At the r²SCAN level, RhLiNa₂H₆ in Fm3̄m, no. 225 shows an electron band mass of 0.67 m_0.